First-principles data

Calculations on Mg₆Ge₂Si (space group Immm) with r²SCAN yield a ρ of 2.76 g/cm3, a decomposition energy ΔE_d (compound minus competing phases) of 0 meV per atom and a cohesive energy per atom of 2.83 eV atom⁻¹.

With r²SCAN+rVV10, we obtain for Y3SiTe2 (space group Immm) a ρ of 5.48 g/cm3, a decomposition energy ΔE_d (compound minus competing phases) of 20 meV per atom, a cohesive energy per atom of 5.25 eV atom⁻¹ and a density of states at the Fermi level of 0.33 per eV per atom.

With r²SCAN, we obtain for AlSb (space group F-43m) a ρ of 4.19 g/cm3, a decomposition energy ΔE_d (compound minus competing phases) of -270 meV per atom and a cohesive energy per atom of 3.34 eV atom⁻¹. When it is measured, the density is 4.279 g/cm³ (zincblende) and the cohesive energy is 652 kJ/mol (heats of formation).

With r²SCAN, we obtain for Li2InAlSe4 (space group I-4) a ρ of 3.96 g/cm3, a decomposition energy ΔE_d (compound minus competing phases) of -1 meV per atom and a cohesive energy per atom of 3.57 eV atom⁻¹.

With r²SCAN, we obtain for Fe₅GaGe₂ (space group I4/mmm) a ρ of 7.98 g/cm3, a decomposition energy ΔE_d (compound minus competing phases) of 104 meV per atom, a cohesive energy per atom of 4.23 eV atom⁻¹ and a density of states at the Fermi level of 0.54 per eV per atom.

With r²SCAN+rVV10, we obtain for RaSbO2Cl (space group Cmcm) a ρ of 6.30 g/cm3, a decomposition energy ΔE_d (compound minus competing phases) of -56 meV per atom and a cohesive energy per atom of 4.63 eV atom⁻¹.

With GGA-PBEsol, we obtain for Ba₄In₆O₁₃ (space group Iba2) a ρ of 6.69 g/cm3 and a decomposition energy ΔE_d (compound minus competing phases) of 37 meV per atom.

Calculations on Mo₂Cr₂₁C₆ (space group Fm3̄m) with r²SCAN yield a ρ of 7.33 g/cm3, a decomposition energy ΔE_d (compound minus competing phases) of 111 meV per atom, a cohesive energy per atom of 4.40 eV atom⁻¹ and a density of states at the Fermi level of 0.65 per eV per atom.

Calculations on Heusler Co₂FeIn (space group Fm3̄m) with r²SCAN yield a ρ of 9.14 g/cm3, a decomposition energy ΔE_d (compound minus competing phases) of 150 meV per atom, a cohesive energy per atom of 4.09 eV atom⁻¹ and a density of states at the Fermi level of 0.60 per eV per atom.

With GGA-PBEsol, we obtain for MnCoCuGe2 (space group Pmma) a ρ of 8.39 g/cm3, a decomposition energy ΔE_d (compound minus competing phases) of 4 meV per atom and a density of states at the Fermi level of 0.59 per eV per atom.

Calculations on AgCuZnGeTe₄ (space group I4̄) with r²SCAN+rVV10 yield a ρ of 6.00 g/cm3, a decomposition energy ΔE_d (compound minus competing phases) of 25 meV per atom and a cohesive energy per atom of 3.06 eV atom⁻¹.

Calculations on ordered In₀.₅Al₀.₅Sb (space group I4̄2d) with r²SCAN+rVV10 yield a ρ of 5.05 g/cm3, a decomposition energy ΔE_d (compound minus competing phases) of -2 meV per atom and a cohesive energy per atom of 3.22 eV atom⁻¹.

Calculations on C₂ONCl (space group P1̄) with rev-vdW-DF2 yield a ρ of 1.68 g/cm3 and a decomposition energy ΔE_d (compound minus competing phases) of 409 meV per atom.

Calculations on TiTaC₂ (space group R3̄m) with r²SCAN yield a ρ of 9.86 g/cm3, a decomposition energy ΔE_d (compound minus competing phases) of 12 meV per atom, a cohesive energy per atom of 7.84 eV atom⁻¹ and a density of states at the Fermi level of 0.28 per eV per atom.

With r²SCAN+rVV10, we obtain for BaGeSe₃ (space group Cmce) a ρ of 5.14 g/cm3, a decomposition energy ΔE_d (compound minus competing phases) of 45 meV per atom and a cohesive energy per atom of 4.06 eV atom⁻¹. Experiment gives BaGeSe3 (Pnnm) a density of 4.93 g/cm³ (single crystal, X-ray density, X-ray diffraction).

With r²SCAN, we obtain for Al2CS (space group R-3m) a ρ of 2.56 g/cm3, a decomposition energy ΔE_d (compound minus competing phases) of -21 meV per atom and a cohesive energy per atom of 5.15 eV atom⁻¹.